Simulation summary

SnInCu₂Pt₂ in I4mm
functional: vdW-DF2
ΔH_f: -0.26 eV per atom

ordered Ta₀.₅Nb₀.₅W₂ in Cmm2
functional: MACE-MPA-0 (machine-learned potential)
ΔH_f: -0.03 eV per atom

Pt₄La₄SbAs₃ in Imm2
functional: DFT-HSE06
ΔH_f: -1.50 eV per atom

VNb₂Ta₂N₅ in P6̄m2
functional: DFT-HSE06
remark: doubtful: it includes the strain energy of another functional's geometry
ΔH_f: -1.25 eV per atom

Zr₅CN₄ in P6̄m2
functional: DFT-r2SCAN
ΔH_f: -1.30 eV per atom

In₂Si₂Te₃S₃ in Cm
functional: HSE06+D3(BJ)
ΔH_f: -0.52 eV per atom

Ru₆TaW in P6̄m2
functional: PET-MAD-S 1.6 (machine-learned potential)
ΔH_f: -0.17 eV per atom

SnCa₂Te₂Se in C2/m
functional: DFT-HSE06
ΔH_f: -1.35 eV per atom

Cs3RbMg4Bi4 in I4mm
functional: DFT-HSE06
ΔH_f: -0.58 eV per atom

K2Ca2I5Br in P1
functional: PET-OMat-S (machine-learned potential)
ΔH_f: -1.75 eV per atom

PbGaZn₂Li in I4̄m2
functional: DFT-HSE06
ΔH_f: 0.06 eV per atom

Al₄Ga₃N₇ in R3m
functional: DFT-PBEsol
ΔH_f: -1.07 eV per atom

Co₃PtSr₂ in R3̄m
functional: DFT-r2SCAN
ΔH_f: 0.01 eV per atom

Ti5CN4 in P-6m2
functional: TM
remark: doubtful: it includes the strain energy of another functional's geometry
ΔH_f: -1.24 eV per atom

MoW₄Ta₂ in R3̄m
functional: r2SCAN+SOC
ΔH_f: -0.13 eV per atom

WVCN in P3m1
functional: DFT-r2SCAN
ΔH_f: -0.67 eV per atom